Calculated properties

Compound, Space group, Case, Theory, Remark, Surface energy [J/m^2]
BaPb₂Si₃O₉, C2/c, (110) surface plane, r2SCAN, perhaps lowered by a distortion, 0.50
Hf2Zr2Os2PdPtSb4, C2, (010) surface, r2SCAN, may be polar, 1.86
beta-BeI₂, -, (211) surface plane, r2SCAN+rVV10, perhaps lowered by a distortion, 0.26
Ba₆Sr₃CaGe₄N₁₂, P1, (100) surface plane, r2SCAN, -, 0.77
MgBe₄Se₅, Cmc2₁, (530) surface plane, r2SCAN+rVV10, -, 0.59
Sn₄Sb, R-3m, (01-15) surface plane, r2SCAN, -, 0.34
β-MnS, F-43m, (111) surface, r2SCAN, may be polar, 1.12
Rh₄Si₃As, Cmc2₁, (100) surface plane, r2SCAN, -, 1.64
YGaH₂, Cmcm, (111) surface plane, r2SCAN+rVV10, -, 1.15
Al6Sb4Te3, Imm2, (141) surface, r2SCAN+rVV10, perhaps lowered by a distortion, 0.73
Al₂H₃F₃, R32, (10-11) surface plane, r2SCAN, -, 0.67
Cs3InBiAs, Ima2, (141) surface, r2SCAN+rVV10, perhaps lowered by a distortion, 0.26
Ga₅P₃Se₃, Pc, (010) surface plane, r2SCAN+rVV10, -, 0.50
SrCa₄Se₃, I4mm, (001) surface plane, PBEsol, -, 0.32
LiGa₆Si, Cmce, (131) surface plane, r2SCAN+rVV10, -, 1.03
AlTi₂Nb₂N₅, I4/mmm, (001) surface plane, r2SCAN, -, 1.19
Nd₃Dy₃Pb₂C₂, R-3m, (11-23) surface plane, r2SCAN, -, 1.21
NaCa₃Gd₄Ti₃Ta₄NbO₂₈, P1, (010) surface plane, r2SCAN, -, 0.56
GeIrSe, P21/c, (010) surface, r2SCAN+rVV10, -, 1.56
KFeS2, C2/c, (010) surface, r2SCAN, -, 0.13
Cs₂HgPdF₆, Fm-3m, (110) surface plane, r2SCAN, perhaps lowered by a distortion, 0.49
PbLa2O5, Pnma, (210) surface, r2SCAN, -, 0.68
Rb₂BiNbO₆, Fm-3m, (210) surface plane, r2SCAN, -, 0.55
ErZr2TaRu4, P4/mmm, (201) surface, r2SCAN, -, 2.33
Ba₄Bi₂Cd₂O₁₀(O₂), P1, (01-1) surface plane, r2SCAN, -, 0.73
Mn₅Pt₇, Pmmm, (001) surface plane, r2SCAN, -, 1.93
La₂MgO₄, P4₂/ncm, (112) surface plane, r2SCAN, -, 1.11
Ni₂Al, Fm-3m, "(211) surface plane, spin-restricted", PBEsol, -, 0.41
TiMoC₂, I4₁/amd, (001) surface plane, r2SCAN, -, 1.32
NiAs-type MgPo, -, (11-24) surface plane, r2SCAN+rVV10, -, 0.46
Cu3Ga3Al4, Im-3m, (211) surface, r2SCAN, -, 0.80
AlMo₃O₈, P-1, (-122) surface plane, r2SCAN, -, 1.23